Computed values

| Compound | Symmetry | Case | Theory | Remark | Result |
|---|---|---|---|---|---|
| monoclinic GaInO4Zn | P2/m, monoclinic | Hf_In–O_i pair, cation-ordered structure, In site coordinated by 6 O, average distance 2.19 Å, total magnetic moment 1 μB for q = 0 and 0 μB for q = -1 | HISS | one charge is never the lowest (negative U); such barriers missed their lab check, and real ones can be far lower | ΔE_b for electron capture, q = 0 (classical, from potential energy curves along the configuration coordinate) 0.05 eV; electron capture barrier from Marcus theory (initial charge state 0) 0.03 eV; classical activation energy for hole capture at charge -1, from the CC diagram 0.45 eV; E_b (Marcus), hole capture, q = -1 0.18 eV |
| diamond-cubic Ge | Fd-3m | S on Ge's site next to Sn on Ge's site, net spin 1 μB at charge +1 and 0 μB at charge 0 | HISS | it has rearranged away from the named sites; one vibration describes it poorly; such barriers missed their lab check, and real ones can be far lower | classical activation energy for hole capture at charge 0, from the CC diagram 0.00 eV |
| hexagonal GaN | - | Al_Ga–Li_Ga pair, net magnetization 2 μB (q = 0), 1 μB (q = -1) | DFT (r2SCAN) | from an extrapolated curve; such barriers missed their lab check, and real ones can be far lower | classical activation energy for hole capture at charge -1, from the CC diagram 0.00 eV; E_b (Marcus), hole capture, q = -1 0.00 eV |
| beta-N4Si3 | P6_3/m, hexagonal | Ge_Si–P_Si pair, spin-polarized, total moment 1 μB at charge state 0 and 0 μB at charge state -1, not the lowest-energy structure but a metastable one at charge state -1 | HISS | one charge is never the lowest (negative U); such barriers missed their lab check, and real ones can be far lower | ΔE_b for electron capture, q = 0 (classical, from potential energy curves along the configuration coordinate) 0.02 eV; electron capture barrier from Marcus theory (initial charge state 0) 0.00 eV; E_b (Marcus), hole capture, q = -1 1.85 eV |
| zinc-blende Si0.5Ge0.5 | - | Au_Si, chemically ordered alloy, total spin moment of 0 μ_B in the -1 charge state and 1 μ_B in the -2 charge state | hybrid DFT (HSE06) | the spin is unsure; the same atoms are lower as another defect; such barriers missed their lab check, and real ones can be far lower | ΔE_b for electron capture, q = -1 (classical, from potential energy curves along the configuration coordinate) 0.00 eV; electron capture barrier from Marcus theory (initial charge state -1) 0.00 eV; E_b (Marcus), hole capture, q = -2 1.87 eV |
| hexagonal La2O3 | P-3m1, trigonal | O_i, spin-polarized, total moment 0 μB at charge state 0 and 1 μB at charge state -1, not the lowest-energy structure but a metastable one at charge state -1 | DD-r²SCAN | one charge is never the lowest (negative U); from an extrapolated curve; such barriers missed their lab check, and real ones can be far lower | ΔE_b for electron capture, q = 0 (classical, from potential energy curves along the configuration coordinate) 0.05 eV; electron capture barrier from Marcus theory (initial charge state 0) 0.06 eV |
| cubic Y2O3 | Ia-3 | Al on Y's site, on the Y site with 6 O neighbours at a mean 2.28 Å, net spin 2 μB at charge +2 and 1 μB at charge +1 | DFT (r2SCAN) | one charge would lose its carrier to a band; the host also self-traps holes; from an extrapolated curve; such barriers missed their lab check, and real ones can be far lower | classical activation energy for hole capture at charge +1, from the CC diagram 0.19 eV; E_b (Marcus), hole capture, q = +1 0.18 eV |
| bixbyite In2O3 | Ia-3, cubic | Os_In, In site surrounded by 6 O atoms averaging 2.18 Å away, m_tot(q = +3) = 2 μB, m_tot(q = +2) = 3 μB, q = +3 not in its ground-state configuration | DFT (r2SCAN) | one charge would lose its carrier to a band; from an extrapolated curve; such barriers missed their lab check, and real ones can be far lower | ΔE_b for electron capture, q = +3 (classical, from potential energy curves along the configuration coordinate) 0.35 eV; electron capture barrier from Marcus theory (initial charge state +3) 0.49 eV |
| zinc-blende GaAs | F-43m | Sn on Ga's site next to a vacancy of Ga, net spin 1 μB at charge -1 and 0 μB at charge -2 | DFT (r2SCAN) | depends on the cell's size; such barriers missed their lab check, and real ones can be far lower | ΔE_b for electron capture, q = -1 (classical, from potential energy curves along the configuration coordinate) 0.22 eV; electron capture barrier from Marcus theory (initial charge state -1) 0.63 eV; E_b (Marcus), hole capture, q = -2 0.19 eV |
| alpha-Al2O3 | R-3c, rhombohedral | Pt_Al, net magnetization 2 μB (q = -1), 1 μB (q = -2) | hybrid DFT (HSE06) | one charge is never the lowest (negative U); from an extrapolated curve; such barriers missed their lab check, and real ones can be far lower | ΔE_b for electron capture, q = -1 (classical, from potential energy curves along the configuration coordinate) 0.02 eV; classical activation energy for hole capture at charge -2, from the CC diagram 2.14 eV |
| cubic Sc2O3 | Ia-3 | interstitial H, net spin 0 μB at charge +1 and 1 μB at charge 0 | hybrid DFT (HSE06) | one charge is never the lowest (negative U); the carrier changes its orbital on the way; one vibration describes it poorly; such barriers missed their lab check, and real ones can be far lower | classical activation energy for hole capture at charge 0, from the CC diagram 0.08 eV |
| diamond cubic Si | Fd-3m, cubic | B_Si–Si_i pair, net magnetization 0 μB (q = +1), 1 μB (q = 0) | DD-r²SCAN | one charge is never the lowest (negative U); the carrier changes its orbital on the way; from an extrapolated curve; such barriers missed their lab check, and real ones can be far lower | ΔE_b for electron capture, q = +1 (classical, from potential energy curves along the configuration coordinate) 0.12 eV; electron capture barrier from Marcus theory (initial charge state +1) 0.07 eV; E_b (Marcus), hole capture, q = 0 0.02 eV |
| 2H-AlN | - | Al_N, spin-polarized, total moment 1 μB at charge state +3 and 0 μB at charge state +2, not the lowest-energy structure but a metastable one at charge state +2 | hybrid DFT (HSE06) | one charge is never the lowest (negative U); such barriers missed their lab check, and real ones can be far lower | ΔE_b for electron capture, q = +3 (classical, from potential energy curves along the configuration coordinate) 2.03 eV; electron capture barrier from Marcus theory (initial charge state +3) 1.53 eV; classical activation energy for hole capture at charge +2, from the CC diagram 0.96 eV; E_b (Marcus), hole capture, q = +2 0.82 eV |
| baddeleyite (O2Zr) | - | Pt_Zr, spin-polarized, total moment 1 μB at charge state -1 and 0 μB at charge state -2, not the lowest-energy structure but a metastable one at charge state -1 | HISS | one charge is never the lowest (negative U); such barriers missed their lab check, and real ones can be far lower | ΔE_b for electron capture, q = -1 (classical, from potential energy curves along the configuration coordinate) 1.01 eV; electron capture barrier from Marcus theory (initial charge state -1) 1.06 eV |
| h-BN | P63/mmc | C on N's site, net spin 0 μB at charge +1 and 1 μB at charge 0 | DD-r²SCAN | such barriers missed their lab check, and real ones can be far lower | classical activation energy for hole capture at charge 0, from the CC diagram 0.02 eV; E_b (Marcus), hole capture, q = 0 0.02 eV |
| zinc-blende CdTe | F-43m | Ge on Cd's site, net spin 1 μB at charge +1 and 0 μB at charge 0 | hybrid DFT (HSE06) | from an extrapolated curve; such barriers missed their lab check, and real ones can be far lower | ΔE_b for electron capture, q = +1 (classical, from potential energy curves along the configuration coordinate) 0.20 eV |
| ordered Hf0.5Zr0.5O2 | Pc, monoclinic | Ag_Hf, net magnetization 0 μB (q = -1), 1 μB (q = -2) | DFT (r2SCAN) | from an extrapolated curve; such barriers missed their lab check, and real ones can be far lower | ΔE_b for electron capture, q = -1 (classical, from potential energy curves along the configuration coordinate) 1.12 eV |
| 4H-CSi | - | Va_Si–H_i pair, h configuration on the Si sublattice, M(q = 0) = 1 μ_B, M(q = -1) = 2 μ_B | DD-r²SCAN | may be a broken-symmetry spin state; the spin is unsure; such barriers missed their lab check, and real ones can be far lower | ΔE_b for electron capture, q = 0 (classical, from potential energy curves along the configuration coordinate) 2.28 eV; electron capture barrier from Marcus theory (initial charge state 0) 2.16 eV; classical activation energy for hole capture at charge -1, from the CC diagram 1.93 eV; E_b (Marcus), hole capture, q = -1 1.78 eV |
| CuAu-I ordered InGaAs2 | P-4m2 | Pd on Ga's site, net spin 1 μB at charge 0 and 0 μB at charge -1 | DFT (r2SCAN) | one charge would lose its carrier to a band; such barriers missed their lab check, and real ones can be far lower | ΔE_b for electron capture, q = 0 (classical, from potential energy curves along the configuration coordinate) 0.03 eV |
| wurtzite ZnO | P63mc | N on O's site next to a vacancy of Zn, net spin 1 μB at charge +2 and 2 μB at charge +1 | hybrid DFT (HSE06) | one charge is never the lowest (negative U); the same atoms are lower as another defect; it has rearranged away from the named sites; the carrier changes its orbital on the way; one vibration describes it poorly; from an extrapolated curve; such barriers missed their lab check, and real ones can be far lower | ΔE_b for electron capture, q = +2 (classical, from potential energy curves along the configuration coordinate) 1.49 eV; electron capture barrier from Marcus theory (initial charge state +2) 0.23 eV; E_b (Marcus), hole capture, q = +1 0.12 eV |
| tetragonal O3SrTi | I4/mcm, tetragonal | Tc_Ti, net magnetization 0 μB (q = +3), 1 μB (q = +2) | HISS | depends on the cell's size; may include a distortion of the host itself; from an extrapolated curve; such barriers missed their lab check, and real ones can be far lower | ΔE_b for electron capture, q = +3 (classical, from potential energy curves along the configuration coordinate) 1.04 eV |
| zinc-blende GaP | - | Va_Ga, net magnetization 3 μB (q = 0), 2 μB (q = -1) | DD-r²SCAN | the spin is unsure; from an extrapolated curve; such barriers missed their lab check, and real ones can be far lower | ΔE_b for electron capture, q = 0 (classical, from potential energy curves along the configuration coordinate) 2.47 eV; classical activation energy for hole capture at charge -1, from the CC diagram 0.20 eV |
| zinc-blende InP | F-43m | Na on In's site, net spin 1 μB at charge -1 and 0 μB at charge -2 | DFT (r2SCAN) | from an extrapolated curve; such barriers missed their lab check, and real ones can be far lower | ΔE_b for electron capture, q = -1 (classical, from potential energy curves along the configuration coordinate) 0.27 eV; electron capture barrier from Marcus theory (initial charge state -1) 0.48 eV; classical activation energy for hole capture at charge -2, from the CC diagram 0.15 eV; E_b (Marcus), hole capture, q = -2 0.07 eV |
| monoclinic HfO2 | P21/c | S on O's site next to interstitial H, on the O site with 3 Hf neighbours at a mean 2.08 Å, net spin 0 μB at charge +1 and 1 μB at charge 0 | hybrid DFT (HSE06) | one charge is never the lowest (negative U); from an extrapolated curve; such barriers missed their lab check, and real ones can be far lower | ΔE_b for electron capture, q = +1 (classical, from potential energy curves along the configuration coordinate) 0.06 eV; electron capture barrier from Marcus theory (initial charge state +1) 0.08 eV |